According to HSE06 hybrid DFT, FeCu8 (100) in I4/mmm (film 7.6 angstroms in thickness) (remark: not the ground state) has a computed bandgap of 0.00 eV.

According to HSE06 hybrid DFT, ScPtAgZn (110) in F-43m (film 11.3 angstroms in thickness) has a computed bandgap of 0.00 eV.

At the DFT-LDA level, Zn2SnAs3 (010) in Cc (film 12.2 angstroms in thickness) shows a computed bandgap of 0.00 eV.

According to HSE06 hybrid DFT, La3Y2Au3 (001) in Immm (film 10.9 angstroms in thickness) has a computed bandgap of 0.00 eV.

At the HSE06 hybrid DFT level, YHf2Zr3N6 (100) in C2/m (film 20.6 angstroms in thickness) shows a computed bandgap of 0.00 eV.

According to HSE06 hybrid DFT, a thin film exposing the (110) face of Fe4PtNi (film thickness ~8 Å, plane indexed on the ordered lattice, Ru replacing the outermost Fe atoms) has a computed bandgap of 0.00 eV.

At the DFT-LDA level, the (100) surface of Fe7Si in I4/mmm (3.9 Å film) shows a computed bandgap of 0.00 eV.

According to HSE06 hybrid DFT, Ta3W5 in R32 has a computed bandgap of 0.00 eV.

According to r2SCAN+rVV10, SrCa3Ge2 (110) in Pmc21 (film 12.8 angstroms in thickness) has a computed bandgap of 0.40 eV.

According to PBEsol+D3, B2AsP in Pmc21 has a computed bandgap of 0.70 eV.

According to HSE06 hybrid DFT, Pb3Sn2S4Se in I4mm has a computed bandgap of 0.24 eV.

At the HSE06 hybrid DFT level, the (10-10) surface of IrNi in R-3m (5.3 Å film) shows a computed bandgap of 0.00 eV.

At the HSE06 hybrid DFT level, La2SbTe3 (100) in P4/nmm (film 11.1 angstroms in thickness) shows a computed bandgap of 0.00 eV.

At the HSE06 hybrid DFT level, Ti5Ta (10-10) in P-62m (film 8.7 angstroms in thickness) shows a computed bandgap of 0.00 eV.

According to HSE06 hybrid DFT, Au13Cu2 (100) in P-1 (film 9.9 angstroms in thickness) has a computed bandgap of 0.00 eV.

According to DFT-LDA, KNa2YBr5Cl in P1 has a computed bandgap of 4.26 eV.

According to DFT (PBEsol), TiTa2NbMo4 (11-20) in R-3m (film 9.0 angstroms in thickness) has a computed bandgap of 0.00 eV.

At the r2SCAN meta-GGA level, HgSnBi2 in R-3m shows a computed bandgap of 0.00 eV.

According to HSEsol, Pt3Cu4 in I4/mmm has a computed bandgap of 0.00 eV.

According to HSE06 hybrid DFT, Ca2Mg3Zn (10-10) in P63/mmc (film 15.9 angstroms in thickness) has a computed bandgap of 0.00 eV.

According to r2SCAN+D3(BJ), Al3GaS6 in Cm has a computed bandgap of 3.25 eV.

According to rVV10, Mg5Se4Te in I-4m2 has a computed bandgap of 1.67 eV.

According to CAM-B3LYP, Ca2Li8AsP3 in Pm has a computed bandgap of 4.41 eV.

According to r2SCAN meta-GGA, Ta5Ru6Ni (001) in Immm (film 19.1 angstroms in thickness) has a computed bandgap of 0.00 eV.

At the DFT (PBEsol) level, Ni3Ge4 in C2/m shows a computed bandgap of 0.00 eV.

According to HSE06 hybrid DFT, K4Li2AsSb in Amm2 has a computed bandgap of 1.31 eV.

At the BEEF-vdW level, the (10-10) surface of Y6Ga2Al in P-62m (13.5 Å film) shows a computed bandgap of 0.00 eV.

At the HSE06 hybrid DFT level, Pb3ZnSTe3 in Amm2 shows a computed bandgap of 1.17 eV.

At the DFT-LDA level, NbSnS2Se2 in C2/m shows a computed bandgap of 0.00 eV.

At the r2SCAN+D3(BJ) level, a 2D sheet of niobium ditelluride in P63/mmc (2 ML) shows a computed bandgap of 0.00 eV. As measured, bulk NbTe2 (phase not stated) has a band gap of 0 eV (metallic, no gap).

According to HSE06 hybrid DFT, CsTeSe3 (001) in P21/c (film 13.1 angstroms in thickness) has a computed bandgap of 1.34 eV.

At the HSEsol level, a (001) film of Ca3Mg2In2 (about 10 Å thick (on the ordered crystal's own axes), with Li for the outermost Ca) shows a computed bandgap of 0.00 eV.